When the recoil ejection of AlF from the surface of aluminum (111) (clean starting surface, added fluorine coverage 4.8 nm⁻²) (kick along the outward normal to the group AlF as a whole with ligands that it shared with its neighbours, which has 8 Al-Al and 1 F-Al bonds to the surface and whose Al lies 4.36 Å below the highest atom, 0.83 nm² cell at 0 K) is calculated with r2SCAN molecular dynamics (remark: not checked against measurements), the estimated outward translational kinetic energy of emitted AlF far from the surface, given a recoil of 5.486 eV is 0.18 eV, the estimated outward translational kinetic energy of emitted AlF far from the surface, given a recoil of 5.788 eV is 0.10 eV, the estimated outward translational kinetic energy of emitted AlF far from the surface, given a recoil of 6.106 eV is 0.18 eV, the estimated outward translational kinetic energy of emitted AlF far from the surface, given a recoil of 6.47 eV is 0.49 eV and the estimated outward translational kinetic energy of emitted AlF far from the surface, given a recoil of 7.439 eV is 1.44 eV.